Crystal; Symmetry; Theory; Result; measured
cubic NTa; -; r2SCAN; "density 15.24 g/cm³; energy above competing phases 395 meV/atom; cohesive energy 7.30 eV/atom; states at Fermi level 0.36 per eV per atom"; "density 15.6 g/cm³ (δ, fcc); NTa (hexagonal, P-62m): cohesive energy 7.8 eV per atom (atomization enthalpy at 298 K, thermochemical cycle)"
Pd2S; #123; r2SCAN; "density 8.34 g/cm³; cohesive energy 3.82 eV/atom; states at Fermi level 0.603 per eV per atom"; -
CuS2Sb; #15; r2SCAN+rVV10; "density 4.98 g/cm³; cohesive energy 3.57 eV/atom"; CuS2Sb (chalcostibite, Pnma): density 4.95 g/cm³ (natural mineral)
Ca2In2Te3; R-3m; r2SCAN; "density 5.05 g/cm³; cohesive energy 3.45 eV/atom"; -
AlGaRu; #107; r2SCAN; "density 7.95 g/cm³; energy above competing phases 45 meV/atom; cohesive energy 4.82 eV/atom; states at Fermi level 0.06 per eV per atom"; -
CaCuZn2; #63; r2SCAN; "density 5.30 g/cm³; energy above competing phases 22 meV/atom; cohesive energy 2.47 eV/atom; states at Fermi level 0.40 per eV per atom"; -
Ti5Be2B8; Cmmm; r2SCAN; "density 4.22 g/cm³; energy above competing phases 21 meV/atom; cohesive energy 6.28 eV/atom; states at Fermi level 0.20 per eV per atom"; -
GeTe2; P-3m1; rev-vdW-DF2; "density 6.53 g/cm³; energy above competing phases 82 meV/atom; states at Fermi level 0.59 per eV per atom"; -
Al6As4O15; P-1; r2SCAN; "density 3.61 g/cm³; energy above competing phases 30 meV/atom; cohesive energy 5.50 eV/atom"; -
bct-BN; -; r2SCAN; "density 3.35 g/cm³; energy above competing phases 169 meV/atom; cohesive energy 6.70 eV/atom"; BN (phase not stated): density 2.27 g/cm³ (ceramic), cohesive energy 1286.9 kJ/mol (atomization enthalpy at 298 K)
GeNiO3; #61; r2SCAN+U; "density 5.35 g/cm³; energy above competing phases 38 meV/atom"; -
Na5NiO4; Pbca; r2SCAN; "density 2.82 g/cm³; energy above competing phases 60 meV/atom; cohesive energy 3.47 eV/atom"; -
Nb3Ni2O12Sb; #35; r2SCAN+U; "density 5.78 g/cm³; energy above competing phases 30 meV/atom"; -
Ag2AlO2; #164; r2SCAN; "density 7.44 g/cm³; energy above competing phases 33 meV/atom; cohesive energy 4.72 eV/atom; states at Fermi level 0.09 per eV per atom"; -
CuS2Zn; #156; r2SCAN; "density 4.35 g/cm³; energy above competing phases 56 meV/atom; cohesive energy 3.40 eV/atom; states at Fermi level 0.46 per eV per atom"; -
B3BeRe2; #156; r2SCAN; "density 12.08 g/cm³; energy above competing phases 188 meV/atom; cohesive energy 6.50 eV/atom; states at Fermi level 0.38 per eV per atom"; -
Al4Ge3Ru8Si6; #15; r2SCAN; "density 7.32 g/cm³; cohesive energy 5.56 eV/atom"; -
Co3Hf3Sb2Sn; #44; r2SCAN; "density 10.75 g/cm³; energy above competing phases 26 meV/atom; cohesive energy 5.19 eV/atom; states at Fermi level 0.84 per eV per atom"; -
C3SiTi4 MAX phase; -; PBEsol; "density 4.70 g/cm³; states at Fermi level 0.34 per eV per atom"; density 4.59 g/cm³ (theoretical density from lattice parameters)
TiMo2Te6; Cm; r2SCAN+rVV10; "density 7.12 g/cm³; energy above competing phases 96 meV/atom; cohesive energy 3.90 eV/atom; states at Fermi level 0.54 per eV per atom"; -
B3BiO6; #4; r2SCAN; "density 6.31 g/cm³; energy above competing phases 16 meV/atom; cohesive energy 6.08 eV/atom"; B3BiO6 (α, C2): density 5.033 g/cm³ (single crystal)
β-AuTi3; #223; r2SCAN; "density 8.59 g/cm³; energy above competing phases -112 meV/atom; cohesive energy 4.76 eV/atom; states at Fermi level 0.85 per eV per atom"; -
stannite CdCu2SiTe4; -; r2SCAN; "density 5.77 g/cm³; energy above competing phases 10 meV/atom; cohesive energy 3.06 eV/atom"; density 5.86 g/cm³ (stannite, 300 K, X-ray)
Ca3Hg3Sb4; #11; r2SCAN; "density 6.80 g/cm³; energy above competing phases 46 meV/atom; cohesive energy 2.40 eV/atom; states at Fermi level 0.04 per eV per atom"; -